r²SCAN run on NaNp2F8 (C2/m) finished: site-resolved magnetic moment (Np) = 3.00 Bohr magnetons
r²SCAN run on Pt2PdIn (P4/mmm) (remark: metallic, and in good metals electrons carry most of the heat) finished: electron thermal conductivity k_e at 300 K (WF law) = 38 W m-1 K-1, B/G = 3.57, longitudinal elastic wave velocity (v_l) = 4.16 km s⁻¹, transverse elastic wave velocity v_t = 1.88 km s⁻¹, Debye-averaged speed of sound = 2.12 km s⁻¹, Debye characteristic temperature = 250 K, κ_min = 0.69 W m-1 K-1
r²SCAN run on YZrP (I4/mmm) finished: real part ε_1 of the complex permittivity for 633 nm light = 1.2, imaginary part of the dielectric function at 633 nm = 14
r²SCAN run on Ba2ZnSi2 (C2/m) finished: single-crystal elastic constant C46 = -3.1 GPa
r²SCAN run on Y5Zn2Sn (I4/mcm) finished: ε_2^inter(0.5 eV) = 64, ε_2^inter(0.75 eV) = 48, ε_2^inter(1 eV) = 43, ε_2^inter(1.25 eV) = 28, ε_2^inter(1.5 eV) = 18, ε_2^inter(2 eV) = 10
r²SCAN run on Y6Ru5Zn (Cmmm) finished: real part ε_1 of the complex permittivity for 633 nm light = -4.5, imaginary part of the dielectric function at 633 nm = 13
r²SCAN run on Cr5S4 (I4/m) finished: formation energy from the elements = -0.7 eV per atom
HSE run on C32H28N2S4 (P-1) finished: computed energy gap = 3.7 eV